- ZnO:As (P6₃mc) with [As] = 5.9×10²⁰ cm⁻³ (1.39% of Zn sites), neutral dopants repeated periodically, r2SCAN lattice constants of the undoped host, site symmetry m (Cs), SOC neglected: TASK on r2SCAN geometries (remark: the same calculation in HSE06 missed its lab check; another form is close in energy, and other methods may prefer it) ΔEBM (pristine host, rigid-band model, equal electron density) 0.882 eV, optical mass m_opt of the unperturbed host bands filled to the same electron concentration 0.398 mₑ, bare plasma energy for the same number of electrons in the rigid bands of the undoped host 1.43 eV
- rhombohedral InGaZnO4 (R3m) with Br substituting for 6.25% of the O (3.1×10²¹ dopants per cm³), Ga, Zn in separate layers, ordered array of neutral dopants, site adjacent to 1 Ga and 3 Zn atoms, undoped-host r2SCAN cell, site point group 3m, SOC off: TASK on r2SCAN geometries (remark: the same calculation in HSE06 missed its lab check; the structure may be peculiar to so small a cell) ΔEBM (pristine host, rigid-band model, equal electron density) 1.906 eV, optical mass m_opt of the unperturbed host bands filled to the same electron concentration 0.655 mₑ, bare plasma energy for the same number of electrons in the rigid bands of the undoped host 2.54 eV
- CdTe (F-43m) with Li on 6.25% of the Cd sites (9.0×10²⁰ cm⁻³), periodic array of neutral dopants, at the undoped r2SCAN+rVV10 lattice, no spin-orbit coupling: r²SCAN (remark: the same calculation in HSE06 missed its lab check) shift of the absorption edge to higher energy 0.516 eV, hole optical effective mass 0.671 mₑ, ħω_p 1.36 eV
- F-43m InSb host with carbon incorporated at 6.25% of the antimony lattice positions (9.0×10²⁰ cm⁻³), ordered neutral dopants, r2SCAN+rVV10 lattice parameters of the pristine host, spin-orbit coupling neglected: LAK on r2SCAN geometries (remark: the same calculation in HSE06 missed its lab check) optical band gap widening of the undoped host with the same number of holes in the rigid-band model 0.600 eV, optical effective mass m*_opt (undoped host, rigid bands, same hole concentration) 0.405 mₑ, unscreened plasma frequency ħω_p (rigid-band model of the undoped host, same hole density) 1.75 eV